r2SCAN on HSE06 geometries run on 4H-SiC (No. 186), complex formed by vanadium replacing silicon and fluorine replacing carbon, 4H polytype, charge +2, spin 1, on the hexagonal site of C and the quasi-cubic site of Si, about C1 symmetry, nucleus: C with 3 Si at 1.86 to 1.87 Å and 1 V at 2.03 Å, 2.03 Å from the atom with the most spin finished: spin-up minus spin-down electron count in the atom's Voronoi cell = -0.007 electrons
r2SCAN run on a-InGaZnO (In:Ga:Zn = 2:3:1), O atom (bonded to 3 Ga; 2.59 Å from the defect) at an O vacancy (charge +2; the missing O was bonded to 2 Ga and 1 Zn; nearest metals Ga at 1.7 Å, Ga at 2.3 Å, Zn at 2.5 Å, Ga at 3.4 Å and Zn at 3.7 Å) (remark: not checked against measurements; a learned potential made the glass; includes a lasting rearrangement of the glass; without the cell's charged background, about 0.2 eV higher per unit of positive charge; with the core hole its sign may differ) finished: O 1s XPS binding energy shift (initial-state approximation) referenced to the mean of all O sites in the defect-free film = 0.22 eV, change in the atom's initial-state O 1s binding energy on introducing the defect = -0.07 eV
optB88-vdW//rev-vdW-DF2 run on decomposition of surface-bound SiH3CH3 to surface-bound SiH2CH3 and H on Si-terminated IrSi(011) (b < a < c) bearing an Si precoverage of 7.6 per nm², slab cell with a surface area of 1.57 nm² (remark: the same calculation in rev-vdW-DF2 missed its lab check on clean surfaces' barriers) finished: activation barrier relative to the adsorbed reactant = 0.29 eV, Ea,rev (from separately adsorbed products) = 1.20 eV, saddle-point energy with respect to the gaseous reactant = -0.16 eV
G0W0@ωB97X-D3(BJ)//ωB97X-D3(BJ) run on gaseous La(OH)2, name: dihydroxolanthanum (remark: not checked against measurements) finished: ionization energy of occupied level 1, counted from the highest, degenerate levels grouped = 5.2 eV, ionization energy of occupied level 2, counted from the highest, degenerate levels grouped = 10.9 eV, ionization energy of occupied level 3, counted from the highest, degenerate levels grouped = 11.1 eV, ionization energy of occupied level 4, counted from the highest, degenerate levels grouped = 14.7 eV, ionization energy of occupied level 5, counted from the highest, degenerate levels grouped = 15.4 eV, ionization energy of occupied level 6, counted from the highest, degenerate levels grouped = 25.0 eV
HSE06 on r2SCAN geometries run on a-GaZnO (Ga:Zn = 1:2), O atom (bonded to 4 Zn; 2.92 Å from the defect) at an O vacancy holding one H (charge +1; as H on metal; the missing O was bonded to 1 Ga and 3 Zn; nearest metals Zn at 1.8 Å, Zn at 1.9 Å, Zn at 2.8 Å, Ga at 3.0 Å and Zn at 3.2 Å) (remark: such values missed their lab check; a learned potential made the glass; includes a lasting rearrangement of the glass) finished: ¹⁷O quadrupolar coupling constant C_Q = 1.86 MHz
r2SCAN run on a-GaZnO (Ga:Zn = 1:1), Zn atom (bonded to 4 O; 3.51 Å from the defect) at an O vacancy (charge 0; the missing O was bonded to 2 Ga and 1 Zn; nearest metals Ga at 1.2 Å, Ga at 1.7 Å, Zn at 2.7 Å, Ga at 3.1 Å and Zn at 3.3 Å) (remark: not checked against measurements; a learned potential made the glass; with the core hole its sign may differ) finished: Zn 1s XPS binding energy shift (initial-state approximation) referenced to the mean of all Zn sites in the defect-free film = 0.06 eV, change in the atom's initial-state Zn 1s binding energy on introducing the defect = 0.05 eV
rev-vdW-DF2 run on Q³ α-cristobalite SiO2(101) surface (4.9 SiOH nm⁻²), band of the O-H stretch of weakly hydrogen-bonded OH bonded to Si (the lower in wavenumber of 2 such; 2 modes per cell) at the reacting site before the step O-H* + SiPh(OMe)3 → O-SiPh(OMe)2* + MeOH, 1.6 nm² per periodic cell finished: bond length averaged over the stretching bonds = 0.981 Å
r2SCAN run on YMg2Cu9 (No. 194), DFT-r2SCAN optimised crystal structure finished: Fermi velocity averaged over the Fermi surface = 5.76 ×10⁵ m/s
HSE06 run on alpha-Al2O3, yttrium–carbon defect pair (Y_Al–C_O), charge 0, spin 1, about C1 symmetry, nucleus: O with 4 Al at 1.85 to 1.99 Å, 2.63 Å from the atom with the most spin finished: ¹⁷O A_iso = -10.9 MHz, anisotropic ¹⁷O hyperfine coupling constant b (A∥ = a + 2b) = -4.16 MHz, eQV_zz/h at the ¹⁷O nucleus = 2.53 MHz, ηQ = 0.37, spin-up minus spin-down electron count in the atom's Voronoi cell = 0.048 electrons, net s-electron spin within the atom's projector augmented-wave sphere = 0.003 electrons
HISS run on interstitial C near the interface of SiO2 on the polar faces of 4H-SiC (model 3), 4.8 Å into the amorphous SiO2 from interface 1, the Si face, (0001), of 4H-SiC against SiO2, bonded to 1 O + 1 Si at charge +2, bonded to 1 O + 2 Si at charge -2 (remark: one site in one model; includes a wider rearrangement of the stack; the defect moves or rebonds away from this site; its depth differs with its charge; the same calculation in HSE06 missed its lab check) finished: thermodynamic charge-state transition energy (+2/0) measured from the valence band top of 4H-SiC = 0.68 eV
PBEsol ΔSCF on r2SCAN+rVV10 geometries run on hydroxylated anatase TiO2(001) surface (4.7 terminal OH/nm²), Si atom (in C4H13N2Si; bonded to H and 2 N, and to O of the surface) of the adsorbed product of the step O-H* + SiH(NMe2)3 → O-SiH(NMe2)2* + HNMe2, coverage 0.78 × 10¹⁴ cm⁻² (remark: not checked against measurements; the real surface's full reconstruction is left out; the product may have lower forms) finished: Si 2p3/2 CLS vs. Si bonded to H and 3 N in gas-phase SiH(NMe2)3 = 0.63 eV
r2SCAN+rVV10 on rescaled rev-vdW-DF2 geometries run on subsurface interstitial O under the Si-terminated MnP-type RhSi(011) surface, axes b < a < c, the most weakly bound atom of an adsorbed layer of 10.1 O atoms/nm² (8 per cell), with the others left on the surface, most stable site up to 2.15 Å deep (remark: the same calculation in rev-vdW-DF2 missed its lab check on pure metals; the layer reconstructs the surface, and other reconstructions may be lower; a whole plane shifted sideways, so it may depend on the slab's size; metastable, as a structure with a displaced host atom lies lower; reference state: metastable, as a structure with a displaced host atom lies over 1 eV lower) finished: energy with respect to surface-adsorbed O = 0.63 eV
optB86b-vdW on r2SCAN geometries run on Ti2AlN (No. 194), lithium in an interstitial position (remark: not checked against measurements) finished: heat of solution of Li from bulk lithium = 1.89 eV
PBEsol on r2SCAN+rVV10 geometries run on vacuum-separated ZrO2 (100) slab containing 8 cation planes and constructed from the tetragonal structure (space group P42/nmc), Miller indices referred to a 3.6 × 3.6 × 5.2 Å cell, 5 H2O adsorbed per 37 Å² surface cell on each side (remark: not checked against measurements; it may have no barrier to the lower form; only metastable) finished: total energy referenced to the bulk monoclinic (P21/c) crystal and isolated H2O molecules at T = 0 K = -179.1 meV per cation
RPBE//r2SCAN+rVV10 run on fluorinated bixbyite In2O3(111), with 3.4 F per nm², reaction In(CH3COO)2* + F* + CH3COOH(g) → In(CH3COO)3* + HF(g) at a top In atom (originally bonded to 3 O and 3 F), 1.78 nm² cell (remark: not checked against measurements; a state may be metastable) finished: reaction energy of the ligand uptake step = 0.64 eV
G0W0@ωB97X-D3(BJ)//ωB97X-D3(BJ) run on gaseous Ir(acac)(C4H6), name: (acetylacetonato)(butadiene)iridium (remark: not checked against measurements) finished: ionization energy of occupied level 1, counted from the highest, degenerate levels grouped = 7.2 eV, ionization energy of occupied level 2, counted from the highest, degenerate levels grouped = 7.7 eV, ionization energy of occupied level 3, counted from the highest, degenerate levels grouped = 8.5 eV, ionization energy of occupied level 4, counted from the highest, degenerate levels grouped = 9.3 eV, ionization energy of occupied level 5, counted from the highest, degenerate levels grouped = 9.4 eV, ionization energy of occupied level 6, counted from the highest, degenerate levels grouped = 11.0 eV